Computed values

We ran r2SCAN on CuZnScS3 [R3m] and found that its hydrogenic donor ionization energy E$_{D}$ is 160.7 meV, its donor Bohr radius is 3.1 Å and its static permittivity ε$_{s}$ in the screened Coulomb potential of a point charge is 14.2.
We ran r2SCAN on NaAuIn$_{3}$Pb [#129] and found that its bulk modulus B$_{0}$ is 36 GPa.
When Mg$_{20}$Zn$_{7}$Mn$_{8}$O$_{35}$ [#148] is calculated with r2SCAN (remark: the magnetic order is undecided), the largest site-resolved magnetic moment is 4.16 μ_B, the saturation magnetization is 0.00 T and the energy gain of the FM state over the most stable alternative spin configuration is -40 meV per magnetic atom.
When CsSc4S6 [P2/m] (element: S, hole: whole) is calculated with r2SCAN, with a whole hole, the first-inflection energy of the sulfur K absorption edge with a full 1s core hole is 2471.2 eV, the position of the first S K-edge XANES peak (full core hole) is 2471.8 eV, the S K-edge XANES first-peak cross section (full core hole) is 0.106 Mb and the energy of the strongest S K-edge peak (full core hole) is 2477.6 eV.